First-principles data

In4Ga3P6As (R3m)
functional: GGA-PBE
formation energy: -0.27 eV/atom

tetragonal Y2PdO4 (I4/mmm)
functional: DFT-LDA
density of states N(E) averaged over approximately EF ± 0.2 eV: 0.285 states/eV per atom

monoclinic WMo4S10 (Cm), +2% biaxial strain in the (100) plane
functional: PBE+D3(BJ)
largest Mo–ligand distance in the first coordination shell: 2.416 angstrom
perpendicular strain ε⊥ along the (100) normal: -0.862 %

trigonal SiGe (P3m1), +0.8% biaxial strain in the (0001) plane
functional: GFN1-xTB (tight binding)
total energy per atom referenced to zero strain: 1.464 meV per atom
mean in-plane stress σ∥ (positive = tensile): 1.256 GPa

orthorhombic GeSiCSn (Pmn21), +1.5% uniaxial strain along [100]
functional: DFT-LDA
density of states N(E) averaged over approximately EF ± 0.2 eV: 0.278 states/eV per atom

tetragonal CSi3 (P-4m2), at 3 GPa
functional: Tersoff (force field)
remark: without LO-TO splitting
maximum zone-center phonon frequency (no LO-TO splitting): 897 1/cm

rhombohedral Si5Ge3Sn2 (R3m), -0.75% biaxial strain in the (0001) plane
functional: r²SCAN+rVV10
density of states N(E) averaged over approximately EF ± 0.2 eV: 0.055 states/eV per atom

HfTi3N4 (Pm-3m), on the lattice of HfCr3N4
functional: GGA-PBEsol
density of states N(E) averaged over approximately EF ± 0.2 eV: 0.387 states/eV per atom

tetragonal Sr2HfZrO6 (I4/m), -1.5% biaxial strain in the (001) plane
functional: GGA-PBE
atomic volume: 13.7 A^3/atom

GaAlPSb (P3m1), on the lattice of GaAlAsSb
functional: GGA-PBE
B0: 42 GPa

rhombohedral In4PAsSb2 (R3m), +2% biaxial strain in the (0001) plane, other dimensions held
functional: GGA-PBEsol
total energy per atom referenced to zero strain: 8.501 meV per atom
mean in-plane stress σ∥ (positive = tensile): 2.133 GPa

rock-salt zinc(II) sulfide
functional: RPBE
density of states N(E) averaged over approximately EF ± 0.2 eV: 0.089 states/eV per atom

rhombohedral MnCoPt4Al2 (R-3m), at 10 GPa
functional: DFT-LDA
density of states N(E) averaged over approximately EF ± 0.2 eV: 0.945 states/eV per atom
spin polarisation near the Fermi level: -55.10 %
largest local magnetic moment (spin contribution): 3.460 μ_B

orthorhombic NbMo3Se8 (Pmm2), -2.25% biaxial strain in the (001) plane
functional: r²SCAN+D3(BJ)
largest Mo–ligand distance in the first coordination shell: 2.539 angstrom
perpendicular strain ε⊥ along the (001) normal: 0.772 %

BAlNP (R3m), -1% biaxial strain in the (0001) plane
functional: GGA-PBEsol
length of lattice vector a: 3.127 angstrom
cell length c: 15.94 angstrom
ρ_calc: 3.055 g/cm3
average nearest-neighbor distance: 1.758 angstrom
minimum first-shell coordination distance d_min of N: 1.589 angstrom
largest N–ligand distance in the first coordination shell: 1.589 angstrom

rhombohedral ScGaS3 (R3c), on the lattice of InGaS3
functional: GGA-PBE
average nearest-neighbor distance: 2.438 angstrom
average Sc-site bond length (6 nearest neighbors): 2.590 angstrom